Calculated properties

the reaction CH3N(CH3)CH2C(CH3)O* → CH3N(CH3)CHC(CH3)O* + H* on Al/Cu-terminated η2-CuAl(001) (axes b < c < a) | harmonic transition-state theory on r²SCAN+rVV10//rev-vdW-DF2 (remark: the same calculation in rev-vdW-DF2 missed its lab check on barriers; a much lower path may exist) | log10 of the forward rate constant in s⁻¹ (200 °C) 2.3 | log10 of the forward rate constant in s⁻¹ (300 °C) 4.4 | log10 of the forward rate constant in s⁻¹ (400 °C) 5.9 | log10 of the backward rate constant in s⁻¹ (300 °C, per site at unit coverages) 4.5 | log10 of the reaction probability per collision from the gas (300 °C) 0.0